Simulation summary

crystal  space group  system  theory  remark  result
trimethyl(pyrrolidino)silane adsorbed on 4H-SiC(0001), with one OH on each top Si atom  -  coverage 1.02 per nm², intact  r2SCAN+rVV10  an idealized termination  deformation energy of the surface 0.21 eV; deformation energy of the adsorbate 0.10 eV; interaction energy of the deformed adsorbate and surface -0.98 eV; nonlocal dispersion term of the adsorption energy -0.53 eV
gaseous ZrCl3(OiPr)  -  name: trichloro(isopropoxo)zirconium  binary-encounter-Bethe (BEB) theory on Hartree-Fock orbitals with an ωB97M-V threshold  not checked against measurements; Hartree-Fock's electronic state may differ from DFT's  total electron-impact ionization cross section at 12 eV 0.324 Å²; total electron-impact ionization cross section at 15 eV 2.18 Å²; total electron-impact ionization cross section at 20 eV 7.26 Å²; total electron-impact ionization cross section at 30 eV 14.3 Å²; total electron-impact ionization cross section at 50 eV 20.3 Å²; total electron-impact ionization cross section at 70 eV 21.7 Å²
MoSi2(s) formation via Mo(C6H6)2(g) + 2 SiH3N(CH3)2(g) → MoSi2(s) + 2 C6H6(g) + 2 CH3NCH2(g) + 4 H2(g)  -  -  RPBE//rev-vdW-DF2  this method missed its lab check, putting depositions too far uphill  electronic reaction energy -0.88 eV; reaction free energy with each gas at 1 bar (200 °C) -4.33 eV; reaction free energy with each gas at 1 bar (300 °C) -4.96 eV; reaction free energy with each gas at 1 bar (400 °C) -5.59 eV
reaction Rh(Me-amd)* → Rh(CH3NC(CH3)NCH2)* + H* on Rh(111)  -  Me-amd: N,N'-dimethylacetamidinate  rev-vdW-DF2  -  C-H distance in the transition state (breaking bond) 1.44 Å; magnitude of the transition state's imaginary frequency (rigid slab) 789 cm-1; net Bader charge on the adsorbate in the transition state -0.24 e; zero-point correction to the forward barrier -0.17 eV
tetragonal (P42/nmc) ZrO2 with uncompensated O vacancies on 1.56% of the O sites  -  clamped to the polar phase's (001) plane at 0% biaxial strain, in its own lowest orientation, Zr32O63 cell  r2SCAN+rVV10  -  effective coordination number of Zr 6.3; mean bond length of Zr 2.148 Å; effective coordination number of O 3.2; mean bond length of O 2.148 Å
lone Y atom on a substrate-free pristine 1T-PtSe2 single layer  -  -  RPBE on r2SCAN+rVV10 geometries  not checked against measurements; may not be converged  barrier to pass through the sheet from its deepest site 2.09 eV
cubic BAs  F-43m  Sb on B's site, charge +2, no free-carrier scattering, 1e20 defects/cm³  r2SCAN + T-matrix and Boltzmann transport  this method missed its lab check on dopants that give free carriers  lattice thermal conductivity at 300 K (with only the defect's mass change) 143 W/(m K); lattice thermal conductivity at 300 K (with only the defect's force-constant change) 197 W/(m K)
gas-phase dissociative electron attachment e⁻ + AuCl(CNMe) → AuCl⁻ + CNMe  -  CNMe: methyl isocyanide  r2SCAN-D4//ωB97X-D3(BJ)  not checked against measurements  thermochemical threshold energy at 0 K 0.87 eV
SiF2N(CH3)2(ads) → N(CH3)2(ads) + SiF2(ads) on TaSi2(10-12) with Si termination  -  -  RPBE//rev-vdW-DF2  -  activation barrier from the adsorbed reactant 0.69 eV
H transfer from adsorbed HCO to the Ni/Si-terminated NiSi(010) surface (unit cell with b < a < c) to give CO* and H*  -  -  rev-vdW-DF2  this method missed its lab check  activation barrier from the adsorbed reactant 1.17 eV
the gas-phase dissociation CuCp(PMe3) → CuCp + PMe3  -  -  ωB97M-V//ωB97X-D3(BJ)  not checked against measurements  bond dissociation energy at 0 K 2.13 eV
gas-phase dissociative ionization e⁻ + SnCl2(NEtMe) → SnCl2 + NEtMe⁺ (rearranged) + 2 e⁻  -  -  PBE0-D3(BJ)//ωB97X-D3(BJ)  not checked against measurements  thermochemical threshold energy at 0 K 6.33 eV
gaseous RuO3F  -  name: fluorotrioxoruthenium  r2SCAN-D4//ωB97X-D3(BJ)  not checked against measurements  vertical electron affinity 2.66 eV; adiabatic electron affinity 3.26 eV
organosilicate glass (SiCOH) with one methyl group to each Si (modelled as Si22C22O33H66)  -  over 5 cells of 143 atoms  r2SCAN+rVV10  the glass is a bond-switching model  theoretical median gap at Γ with tail states 5.89 eV
hcp Zr (11-22)[1-100] symmetric tilt grain boundary  -  -  DFT-r2SCAN  not checked against measurements; r2SCAN puts another bulk phase lower; a lower structure may exist; the work of separation may be too high; the boundary is a wide layer  work of separation 3.52 J/m²
pristine (010) facet of β-phase Ga2O3  -  surface Ga atom (bonded to 3 O, and to O of the adsorbate; 0.2 Å below the adsorbate-free surface's top heavy atom) beside reacted acetylacetone (enol) (split into C5H7O2 (on Ga) and H (on O)), coverage 0.73 per nm²  HSE06 ΔSCF on r2SCAN+rVV10 geometries  its lab check passed, but had no case like this; the surface is metastable, as it has a lower form; its calibration, in a metal, may not carry over; other products may be lower  core-level Ga 2p3/2 binding energy (from the vacuum level of the adsorbate-free surface, calibrated to one measured line) 1123.07 eV
gas-phase dissociative ionization e⁻ + NbO(OMe)2 → NbO(OMe) + OCH3⁺ (rearranged) + 2 e⁻  -  -  CCSD(T)//ωB97X-D3(BJ)  not checked against measurements; some of this molecule's thresholds have a large triples correction  thermochemical threshold energy at 0 K 12.18 eV
one Hf atom on free-standing monolayer 1T-ZrS2 with one S vacancy in the upper face  -  where it lands from above  r2SCAN+rVV10  -  Bader charge of Hf 0.94 e; Hirshfeld moment of Hf 0.00 μB; net spin moment 0 μB; shortest Hf-S distance 2.41 Å; shortest Hf-Zr distance 3.01 Å
gas-phase ligand exchange between Ni(CH2CHCH2)Cp and AlH(CH3)2 to form NiHCp and Al(CH2CHCH2)(CH3)2  -  -  ωB97X-D3(BJ)  -  Ni-H distance (new bond in the first product) 1.54 Å; Ni-H Mayer bond order (new bond in the first product) 0.97; Hirshfeld charge on the Ni in the first product 0.21 e; Al-C distance (new bond in the second product) 2.00 Å; Al-C Mayer bond order (new bond in the second product) 1.48; Hirshfeld charge on the Al in the second product 0.49 e
ScAl  No. 221  interstitial F diffusion, under 1 bar of F2, as if the solution stayed dilute and no compound formed  r2SCAN + harmonic transition-state theory  not checked against measurements; beyond the dilute limit, so only a formal value  log10 of the permeability in atoms/(m s) (100 °C) 45.9; log10 of the permeability in atoms/(m s) (400 °C) 33.6; log10 of the permeability in atoms/(m s) (800 °C) 28.0
reaction Ru(tmm)(CO)3* → Ru(tmm)(CO)2* + CO* on Ru/Si-terminated CsCl-type RuSi(110)  -  tmm: trimethylenemethane  RPBE//rev-vdW-DF2  the saddle is mainly another motion than the bond's breaking  energy of the transition state relative to the gas-phase reactant 1.85 eV
hydroxyl-covered hexagonal La2O3(0001) bearing 10.0 OH groups per square nanometer  -  surface O atom (bonded to H and 3 La; 0.3 Å below the surface's top heavy atom; one of 10 alike)  r2SCAN ΔSCF on r2SCAN+rVV10 geometries  its lab check passed, but had no case like this; one of several forms of this termination; the surface is metastable, as it has a lower form; the substrate's O line converged slowly  initial-state part of the O 1s shift (relative to the substrate's own line) 1.10 eV
clean W(110) surface  -  (cyclopentadienyl)tris(dimethylamido)hafnium adsorbed on a full inhibitor layer of acetylacetone (enol) (bound by Hacac → C5H7O2* + ½ H2; 2.7 per nm²), 1.48 nm² cell  rev-vdW-DF2//r2SCAN+rVV10  not checked against measurements  molecular adsorption energy (negative if bound) -0.69 eV
monoclinic (P21/c) Hf0.5Zr0.5O2 with Ga on 6.25% of the cation sites and compensating vacancies on 1.56% of the O sites  -  stress-free, one quasi-random Hf15Zr15Ga2O63 cell  r2SCAN+rVV10  -  mean static permittivity (at fixed strain) 18.4; lowest principal static permittivity (at fixed strain) 15.5; middle principal static permittivity (at fixed strain) 19.2; highest principal static permittivity (at fixed strain) 20.5